Calculated properties

## P21/c ZrO2 with 6.25% of the cations replaced by Sr and 6.25% by W, cell and ions relaxed to zero stress, single Zr28Sr2W2O64 SQS cell
r2SCAN+rVV10 results
mean BEC of Sr: 2.64 e
mean BEC of Zr: 5.34 e
mean BEC of W: 6.90 e
mean BEC of O: -2.63 e